Q: What does PET-OMAD-S (machine-learned potential) give for the (010) face of monoclinic TaVO₅ in P2₁/m (film thickness 9.4 Å)?
A: The surface energy is 0.7 J/m2.

Measurements on undoped AlSb (zincblende, F-43m) find a band gap of 1.62 eV.
Q: What does DFT (PBE) give for a neutral Sb vacancy in AlSb in F-43m (32-atom cell)?
A: The calculated widest gap near the Fermi level is 0.548 eV and the calculated gap between filled and empty levels is 0.000 eV.

Q: What does PET-OMat-S (machine-learned potential) give for neutral Ti_Hf (site 2 of 2) in rhombohedral Hf₂ZrTiN₄ in R3m (32-site supercell, all Δμ = 0 relative to the elemental phases)?
A: The formation energy is 0.2 eV.

Q: What does DFT (PBE) give for Zn_Ga (site 4 of 5) in rhombohedral In₂Ga₅P₇ in R3m (20% Zn-doped)?
A: The lattice constant a is 3.956 Å, the lattice constant c is 69.04 Å, the mean distance from the doped site to its 4 nearest neighbours is 2.399 Å and the change in volume per atom is -0.589 %.

Q: What does DFT (PBEsol) give for the (10-10) face of NiAs-type molybdenum mononitride in P6₃/mmc (film thickness 7.5 Å)?
A: The density of states within about 0.2 eV of the Fermi level is 0.870 states/eV per atom.

Task: estimate the DFT (PBE) result for monoclinic NbMoS₄ in C2/m (remark: doubtful: it includes the strain energy of another functional's geometry).
Answer: formation energy -1.0 eV/atom

Task: estimate the r2SCAN+rVV10 result for ScInZr2N4 in R3m.
Answer: density of states within about 0.4 eV of the Fermi level 0.162 states/eV per atom

Q: What does HSE06@PBE give for trigonal Cd₈S₄Te₃Se in P3m1?
A: The calculated band gap is 0.8 eV.

Q: What does rev-vdW-DF2 give for monoclinic TiPdSi₂ in P2₁/m?
A: The calculated band gap is 0.0 eV.

Task: estimate the DFT (PBEsol) result for the (10-10) face of cinnabar cadmium telluride (film thickness 5.2 Å).
Answer: mean distance to the nearest neighbour 2.838 Å, distance between the film's outermost nuclei 3.205 Å and shortest distance between two atoms 2.838 Å

Q: What does DFT (PBE) give for a thin film exposing the (001) face of titanium (approximately 12 Å thick, with Ag on the outermost Ti sites)?
A: The mean distance to the nearest neighbour is 2.876 Å, the height between the outermost atoms is 10.20 Å and the distance from a replaced site to the nearest atom of the rest of the film is 2.914 Å.

Task: estimate the DFT (PBE) result for cubic CsK₃Br₄ in Im-3m.
Answer: volume 36 Å³/atom